Simulation summary

Task: estimate the PET-MAD-S 1.6 (machine-learned potential) result for orthorhombic PdSeS in Pca21 (remark: doubtful: it relaxed to a cell whose proportions differ from the given one's by over 8%).
Answer: G_Hill 19.21 GPa and VRH-averaged elastic modulus E 47.66 GPa

Task: estimate the MACE-MPA-0 (machine-learned potential) result for Al6Ga2PAs7 in Cm.
Answer: bulk modulus K 81 GPa

Task: estimate the PBEsol result for v_Ru^0 in hexagonal ReRu3 in P63/mmc (24-atom cell).
Answer: N(E) within ~0.4 eV of EF 0.759 states/eV per atom

Task: estimate the PBE result for Pb2SeTe in R-3m.
Answer: V/N 32.6 A^3/atom

Task: estimate the HSE06@PBE result for LiAuI4 in P21/c.
Answer: theoretical maximum bandgap in the neighbourhood of the Fermi energy 2.140 eV and theoretical gap between the highest occupied and lowest unoccupied levels 1.092 eV

Q: What does HSEsol give for monoclinic TaNbO5 in Pm?
A: The theoretical maximum bandgap in the neighbourhood of the Fermi energy is 3.049 eV and the theoretical gap between the highest occupied and lowest unoccupied levels is 3.049 eV.

Q: What does r2SCAN+D3(BJ) give for a 2D sheet of rhombohedral HfZrTiS6 in R3 (1 layer)?
A: The IP is 6.55 eV.

Q: What does PBE give for the (001) surface of KNaTe in Pnma (9.4 Å film)?
A: The mean distance to the closest neighbouring atom is 3.177 Å, the vertical distance between the film's topmost and bottommost nuclei is 7.978 Å and the minimum atomic pair distance r_min is 3.018 Å.

Q: What does PBE give for tetragonal RuCoAl2(1 1 0) in P4/mmm (10.3 Å film)?
A: The electron work function is 4.79 eV.

Task: estimate the LDA result for a (1 1 0)-oriented surface of cubic zinc oxide (ZnO) in F-43m (6.4 Å film) (remark: doubtful: it includes the strain energy of another functional's geometry).
Answer: surface energy γ 1.18 J/m^2

Q: What does PBE give for v_Al^0 in hexagonal InAlO3 in P63/mmc (30-atom cell)?
A: The net magnetic moment of the simulation cell (spin only) is 2.998 Bohr magnetons and the largest local magnetic moment (spin contribution) is 0.477 Bohr magnetons.

Q: What does PET-OMAD-S (machine-learned potential) give for VWGe2Si2 in P4/mmm?
A: The lowest optical-branch frequency at the BZ center (negative for an imaginary mode) is 153.4 cm^-1.

Q: What does PBE give for rhombohedral TiMoNH in R3m?
A: The E_f is -0.70 eV atom⁻¹.

Task: estimate the PBE result for HP3-silicon disulfide.
Answer: G_Hill 18.83 GPa, VRH-averaged elastic modulus E 45.04 GPa, elastic stiffness c11 49.90 GPa, elastic stiffness c12 -2.72 GPa, elastic stiffness c13 22.80 GPa and elastic stiffness c33 46.57 GPa

Q: What does PBEsol give for rhombohedral TiBiSc2O6 in R3?
A: The magnetization M is 0.09 μB/atom.

Q: What does PBEsol give for a thin film exposing the (100) face of In3PAsSb (about 9 Å thick ({100} on the underlying tetragonal axes), with Bi for the outermost As)?
A: The CBM depth below vacuum is 4.06 eV.